Simulation summary

r2SCAN predicts that the Ca-Cu-Ga compound Ca2CuGa (P21/m) has an average Bader charge of Ca of 1.32 e, an average Bader charge of Cu of -1.20 e and an average Bader charge of Ga of -1.44 e.
r2SCAN predicts that the La-Sc-Zn compound La3ScZn4 (P4/mmm) has an average Bader charge of La of 1.08 e, an average Bader charge of Sc of 1.41 e and an average Bader charge of Zn of -1.16 e.
r²SCAN+rVV10 gives YAgBi2 (P4/nmm) an average Bader charge of Y of 1.64 e, an average Bader charge of Ag of -0.27 e and an average Bader charge of Bi of -0.69 e.
r2SCAN predicts that the Ba-Ca-Ga compound BaCa2Ga4 (Immm) has an average Bader charge of Ba of 1.20 e, an average Bader charge of Ca of 1.37 e and an average Bader charge of Ga of -0.98 e.
r2SCAN gives Nb2Cr (I4/mmm) an average Bader charge of Nb of 0.17 e and an average Bader charge of Cr of -0.35 e.
r2SCAN gives Fe8La21C12Sb7 (Fm-3m) an average Bader charge of La of 1.35 e, an average Bader charge of Fe of 0.34 e, an average Bader charge of C of -1.63 e and an average Bader charge of Sb of -1.64 e.
r2SCAN predicts that lanthanum yttrium sulfide (La3Y4S8) (C2/m) has an average Bader charge of La of 1.64 e, an average Bader charge of Y of 1.84 e and an average Bader charge of S of -1.54 e.
r2SCAN predicts that yttrium nickel iridium silicide (YNiIr2Si2) (Imma) has an average Bader charge of Y of 1.82 e, an average Bader charge of Ni of -0.35 e, an average Bader charge of Ir of -1.53 e and an average Bader charge of Si of 0.79 e.
r²SCAN+rVV10 gives LiNaBrCl (P63mc) an average Bader charge of Na of 0.88 e, an average Bader charge of Li of 0.90 e, an average Bader charge of Br of -0.89 e and an average Bader charge of Cl of -0.88 e.
r2SCAN gives the Sc-Ru-Zn compound Sc4RuZn3 (P4/mmm) an average Bader charge of Sc of 1.47 e, an average Bader charge of Ru of -1.85 e and an average Bader charge of Zn of -1.34 e.
r2SCAN predicts that the Y-Co-Sn compound Y3Co2Sn3 (Cmcm) has an average Bader charge of Y of 1.60 e, an average Bader charge of Co of -0.77 e and an average Bader charge of Sn of -1.08 e.
r2SCAN predicts that titanium vanadium gallium carbide (Ti4V2Ga3C3) (C2/c) has an average Bader charge of Ti of 1.50 e, an average Bader charge of V of 1.22 e, an average Bader charge of Ga of -0.86 e and an average Bader charge of C of -1.96 e.